Simulation summary

At the r2SCAN+rVV10, against HSE06's band edges level, K on the Ba site in tetragonal Ba1 F2 H1 La1 O1 [P4/nmm] shows a donor energy level below the bottom of the conduction band of 1.67 eV, an acceptor ionization energy of 1.85 eV and an ionization energy of the deepest defect level, measured from the nearer band edge of 1.67 eV. According to r2SCAN, against HSE06's band edges, a Cu interstitial defect in A-type thulium oxyorthosilicate (remark: 4f levels left out) has a donor energy level below the bottom of the conduction band of 1.75 eV, an acceptor ionization energy of 4.76 eV and an ionization energy of the deepest defect level, measured from the nearer band edge of 1.82 eV. At the r2SCAN+rVV10, against HSE06's band edges level, a H interstitial defect in orthorhombic As2 K2 Pd1 [Cmcm] shows a donor energy level below the bottom of the conduction band of 0.74 eV, an acceptor ionization energy of 1.03 eV, an ionization energy of the deepest defect level, measured from the nearer band edge of 0.74 eV and a ΔE_form(H_i, q = +1) at the VBM of 0.51 eV. According to r2SCAN, against HSE06's band edges, interstitial Ru in ZnTa2O6 [P42/mnm] has a donor energy level below the bottom of the conduction band of 0.81 eV and an ionization energy of the deepest defect level, measured from the nearer band edge of 2.13 eV. According to r2SCAN+rVV10, against HSE06's band edges, a H interstitial defect in stannite Cu2CdSiTe4 [I-42m] has a donor energy level below the bottom of the conduction band of 0.86 eV, an acceptor ionization energy of 0.43 eV, an ionization energy of the deepest defect level, measured from the nearer band edge of 0.43 eV and a ΔE_form(H_i, q = +1) at the VBM of 1.36 eV. According to r2SCAN+rVV10, against HSE06's band edges, N on the O site in monoclinic SnWO4 (tin tungstate) [P21/c] (remark: relaxed again to a c axis 8% shorter than its try's) has a donor energy level below the bottom of the conduction band of 2.12 eV, an acceptor ionization energy of 0.96 eV and a depth of the deepest energy level introduced by nitrogen of 0.96 eV. According to r2SCAN, against HSE06's band edges, N on the O site in monoclinic Ge1 Nb2 O6 [Cc] has a donor energy level below the bottom of the conduction band of 1.95 eV, an acceptor ionization energy of 0.93 eV and a depth of the deepest energy level introduced by nitrogen of 0.93 eV. At the r2SCAN+rVV10, against HSE06's band edges level, a H interstitial defect in monoclinic Mo2 S2 Se3 Si1 Te1 [P21/c] shows a donor energy level below the bottom of the conduction band of 0.80 eV, an acceptor ionization energy of 0.30 eV, an ionization energy of the deepest defect level, measured from the nearer band edge of 0.30 eV and a ΔE_form(H_i, q = +1) at the VBM of 1.32 eV. At the r2SCAN, against HSE06's band edges level, a H interstitial defect in orthorhombic In2 O6 W1 [P212121] shows a donor energy level below the bottom of the conduction band of 0.63 eV, an ionization energy of the deepest defect level, measured from the nearer band edge of 0.63 eV and a ΔE_form(H_i, q = +1, EF = E_VBM) for a H2 gas reservoir of -2.82 eV. According to r2SCAN+rVV10, against HSE06's band edges, Te on I's site in Li2CuI3 [Cmc21] has a donor energy level below the bottom of the conduction band of 4.14 eV, an acceptor ionization energy of 1.60 eV, an ionization energy of the deepest defect level, measured from the nearer band edge of 1.60 eV, a photon energy at the acceptor emission maximum of 2.32 eV and a classical capture barrier of 4.86 eV. At the r2SCAN, against HSE06's band edges level, interstitial F in BeGeN2 [I-42d] shows a donor energy level below the bottom of the conduction band of 2.68 eV, an acceptor ionization energy of 1.78 eV and an ionization energy of the deepest defect level, measured from the nearer band edge of 1.78 eV. According to r2SCAN, against HSE06's band edges, Ca on the La site in monoclinic Cl1 La2 S6 Sr1 Ta1 [P21] has a donor energy level below the bottom of the conduction band of 1.61 eV, an acceptor ionization energy of 0.94 eV, an ionization energy of the deepest defect level, measured from the nearer band edge of 0.94 eV, a photon energy at the acceptor emission maximum of 1.31 eV and a classical capture barrier of 0.71 eV. At the r2SCAN, against HSE06's band edges level, Al on the Hf site in orthorhombic Hf2 N3 Nb1 O2 [Cmcm] shows a donor energy level below the bottom of the conduction band of 1.82 eV, an ionisation energy EA of the aluminum acceptor measured from the valence-band edge of 0.72 eV and an ionization energy of the deepest defect level, measured from the nearer band edge of 0.72 eV. According to r2SCAN, against HSE06's band edges, N on the O site in cubic La2 O4 Pb1 [Fd-3m] has a donor energy level below the bottom of the conduction band of 2.91 eV, an acceptor ionization energy of 0.90 eV and a depth of the deepest energy level introduced by nitrogen of 0.90 eV. According to r2SCAN, against HSE06's band edges, a Cu interstitial defect in trigonal B2 F2 O3 Sr1 [P31m] has a donor energy level below the bottom of the conduction band of 2.33 eV, an acceptor ionization energy of 6.93 eV and an ionization energy of the deepest defect level, measured from the nearer band edge of 2.33 eV. According to r2SCAN, against HSE06's band edges, a H interstitial defect in orthorhombic Ba1 Li1 S3 Sc1 [Cmcm] has a donor energy level below the bottom of the conduction band of 0.33 eV, an ionization energy of the deepest defect level, measured from the nearer band edge of 0.33 eV and an acceptor ionization energy of 2.08 eV. At the r2SCAN, against HSE06's band edges level, a Cu interstitial defect in triclinic Hf3 O12 Sc4 [P-1] shows a donor energy level below the bottom of the conduction band of 1.23 eV, an ionization energy of the deepest defect level, measured from the nearer band edge of 2.56 eV and an acceptor ionization energy of 4.76 eV. According to r2SCAN, against HSE06's band edges, a Na interstitial defect in orthorhombic ordered Ga0.2Al0.8N [Cmc21] has a donor energy level below the bottom of the conduction band of 0.38 eV and an ionization energy of the deepest defect level, measured from the nearer band edge of 0.38 eV. According to r2SCAN+rVV10, against HSE06's band edges, interstitial H in HgBe2Te3 [Pmn21] has a donor energy level below the bottom of the conduction band of 1.33 eV, an acceptor ionization energy of 0.27 eV, an ionization energy of the deepest defect level, measured from the nearer band edge of 0.27 eV and a ΔE_form(H_i, q = +1) at the VBM of 1.46 eV. According to r2SCAN, against HSE06's band edges, a H interstitial defect in tetragonal Al2 Ga1 In1 Sb4 [I-42m] has a donor energy level below the bottom of the conduction band of 0.68 eV, an acceptor ionization energy of 0.52 eV, an ionization energy of the deepest defect level, measured from the nearer band edge of 0.52 eV and a ΔE_form(H_i, q = +1) at the VBM of 1.42 eV. According to r2SCAN, against HSE06's band edges, an Au interstitial defect in rhombohedral Al1 B2 Ga1 O6 [R-3] has a donor energy level below the bottom of the conduction band of 2.24 eV, an acceptor ionization energy of 5.17 eV and an ionization energy of the deepest defect level, measured from the nearer band edge of 2.24 eV. At the r2SCAN+rVV10, against HSE06's band edges level, a H interstitial defect in tetragonal Al1 Be1 Cu1 Hg1 Te4 [I-4] shows a donor energy level below the bottom of the conduction band of 1.16 eV, an acceptor ionization energy of 0.70 eV, an ionization energy of the deepest defect level, measured from the nearer band edge of 0.70 eV and a ΔE_form(H_i, q = +1) at the VBM of 1.19 eV. At the r2SCAN+rVV10, against HSE06's band edges level, a H interstitial defect in rhombohedral ordered Ga0.5Al0.5Te [R3m] shows a donor energy level below the bottom of the conduction band of 1.08 eV, an acceptor ionization energy of 0.20 eV, an ionization energy of the deepest defect level, measured from the nearer band edge of 0.20 eV and a ΔE_form(H_i, q = +1) at the VBM of 1.14 eV. According to r2SCAN, against HSE06's band edges, a H interstitial defect in tetragonal Rh2 Sb1 Sc1 Te1 Ti1 [P-4m2] has a donor energy level below the bottom of the conduction band of 0.47 eV, an acceptor ionization energy of 0.79 eV, an ionization energy of the deepest defect level, measured from the nearer band edge of 0.47 eV and a ΔE_form(H_i, q = +1, EF = E_VBM) for a H2 gas reservoir of 1.11 eV. At the r2SCAN+rVV10, against HSE06's band edges level, interstitial H in Cs3BiO [P31] shows a donor energy level below the bottom of the conduction band of 0.96 eV, an acceptor ionization energy of 0.30 eV, an ionization energy of the deepest defect level, measured from the nearer band edge of 0.30 eV and a ΔE_form(H_i, q = +1) at the VBM of 0.47 eV. At the r2SCAN, against HSE06's band edges level, a H interstitial defect in tetragonal As1 Dy1 O1 Zn1 [P4/nmm] (remark: 4f levels left out) shows a donor energy level below the bottom of the conduction band of 1.15 eV, an ionization energy of the deepest defect level, measured from the nearer band edge of 0.61 eV, an acceptor ionization energy of 0.61 eV and a ΔE_form(H_i, q = +1) at the VBM of 1.45 eV. According to r2SCAN, against HSE06's band edges, a Cl interstitial defect in cubic pyrochlore scandium pyrogermanate has a donor energy level below the bottom of the conduction band of 3.13 eV, an acceptor ionization energy of 2.47 eV and an ionization energy of the deepest defect level, measured from the nearer band edge of 2.47 eV. At the r2SCAN, against HSE06's band edges level, a H interstitial defect in tetragonal BP (boron phosphide) [P42/mnm] shows a donor energy level below the bottom of the conduction band of 0.50 eV, an ionization energy of the deepest defect level, measured from the nearer band edge of 0.50 eV and a ΔE_form(H_i, q = +1) at the VBM of 2.01 eV. According to r2SCAN, against HSE06's band edges, a Ni interstitial defect in orthorhombic Be1 O3 Si1 [Ibam] has a donor energy level below the bottom of the conduction band of 2.39 eV, an acceptor ionization energy of 6.61 eV and an ionization energy of the deepest defect level, measured from the nearer band edge of 2.39 eV. According to r2SCAN, against HSE06's band edges, a K interstitial defect in monoclinic O8 Te2 Zr1 [P2] has a donor energy level below the bottom of the conduction band of 1.10 eV and an ionization energy of the deepest defect level, measured from the nearer band edge of 1.10 eV. At the r2SCAN, against HSE06's band edges level, Te on the I site in trigonal I3 Rb1 Tl2 [P-3m1] shows a donor energy level below the bottom of the conduction band of 2.12 eV, an acceptor ionization energy of 1.08 eV and an ionization energy of the deepest defect level, measured from the nearer band edge of 1.08 eV. At the r2SCAN, against HSE06's band edges level, Ni on the Cu site in tetragonal As4 Cu6 Li4 Mg2 S13 [I-42m] shows a donor energy level below the bottom of the conduction band of 1.93 eV, an acceptor ionization energy of 1.66 eV, an ionization energy of the deepest defect level, measured from the nearer band edge of 0.87 eV, a photon energy at the acceptor emission maximum of 1.28 eV and a classical capture barrier of 1.07 eV.